{"formula": "InKH2O2", "sg": "Pm, No. 6", "xc": "DFT-PBE", "remark": "doubtful: it includes the strain energy of another functional's geometry", "ΔEf [eV atom⁻¹]": -1.03}
{"formula": "ZnCd2Te3", "sg": "Cm, No. 8", "case": "uniaxially strained by -0.5% along [001]", "xc": "Stillinger-Weber (force field)", "strain energy per atom [meV per atom]": 0.144, "uniaxial tensile stress (negative in compression) [GPa]": -0.279}
{"formula": "manganese metal (Mn)", "sg": "Im-3m, No. 229", "xc": "DFT-PBEsol", "ρ [g cm⁻³]": 8.789, "mean NN distance [angstrom]": 2.380, "lattice parameter a [angstrom]": 2.748, "⟨dNN⟩ (Mn site, 8-fold coordination) [angstrom]": 2.380, "observed": "Mn (cubic (complex), I-43m): density = 7.44 g/cm³ (295 K)"}
{"formula": "Ni5Pt3CoFe3", "sg": "Pmm2, No. 25", "case": "(001) in-plane biaxial strain of +1%", "xc": "DFT-PBEsol", "volume [Å³ per atom]": 12.0}